According to DFT (PBEsol), NaSc2SbO6 [R3] has a static permittivity of 13.4.
At the DFT (PBEsol) level, tetragonal rubidium magnesium arsenide RbMg4As3 [#123] (remark: doubtful) shows a static permittivity of 15.1.
According to DFT (PBEsol), orthorhombic Zn4CdS2Se3 [#44] (remark: doubtful) has a static permittivity of 10.1.
According to DFT (PBEsol), monoclinic lanthanum hafnium oxide La2Hf2O7 [#4] (lattice parameters set to La2Ti2O7 values) has a static permittivity of 23.1. Measurements on La2Hf2O7 (amorphous) find a static permittivity of 18 (approximate, MBD film on Si).
According to DFT (PBEsol), orthorhombic ordered Ga0.5Al0.5As [#26] (remark: doubtful) has a static permittivity of 13.3.
At the DFT (PBEsol) level, tetragonal Be2Cd3S3Te2 [#119] (remark: doubtful) shows a static permittivity of 11.5.
According to DFT (PBEsol), NaCl-type KBr (under uniaxial strain of -1.5% in the [111] direction) has a static permittivity of 5.2. In the lab, unstrained KBr (B1, Fm-3m) shows a static permittivity of 4.9 (10^2 to 10^10 Hz).
At the DFT (PBEsol) level, monoclinic In2Au2S3Te [#5] (remark: doubtful) shows a static permittivity of 15.9.
According to DFT (PBEsol), orthorhombic Ge2N2O [#36] (under uniaxial strain of +1% in the [010] direction) has a static permittivity of 7.6.
According to DFT (PBEsol), trigonal BiBaAsO6 [#149] has a static permittivity of 12.5.
At the DFT (PBEsol) level, rhombohedral francium potassium silver antimonide FrK2Ag3Sb2 [#166] (remark: doubtful) shows a static permittivity of 13.7.
At the DFT (r2SCAN) level, triclinic Ga2K2IBr5 [#1] shows a static permittivity of 11.8.
According to DFT (PBEsol), rhombohedral rubidium yttrium bismuth hydride RbYBiH [#160] has a static permittivity of 9.0.
According to DFT (PBEsol), monoclinic LuSr2AsO6 [#12] has a static permittivity of 20.2.
According to DFT (PBEsol), rhombohedral KHI2 [#166] has a static permittivity of 7.7.
At the DFT (PBEsol) level, wolframite TaInO4 [#13] shows a static permittivity of 17.6.
At the DFT (PBEsol) level, tetragonal B2PN [#122] shows a static permittivity of 9.1.
At the DFT (PBEsol) level, RbK2Cu3As2 [R-3m] (remark: doubtful) shows a static permittivity of 12.2.
At the DFT (PBEsol) level, rhombohedral Al3SbO7 [#160] shows a static permittivity of 12.0.
At the DFT (PBEsol) level, wurtzite AlAs [P63mc] (-2% uniaxial strain along [0001]) shows a static permittivity of 11.5. When unstrained AlAs (zincblende, F-43m) is measured, the static permittivity is 10.06.
According to DFT (PBEsol), trigonal calcium zinc sulfide Ca2ZnS3 [#164] has a static permittivity of 25.4.
According to DFT (PBEsol), hexagonal SiP2O7 [#176] (+2% (0001) biaxial strain) has a static permittivity of 6.0.
At the DFT (PBEsol) level, rhombohedral AlBN2 [#160] shows a static permittivity of 10.1.
According to DFT (PBEsol), tetragonal ordered Hf0.5Ti0.5O2 [#113] (remark: doubtful) has a static permittivity of 137.0. In the lab, Hf0.5Ti0.5O2 (phase not stated) shows a static permittivity of 34.6 (ceramic, furnace-cooled (low) form).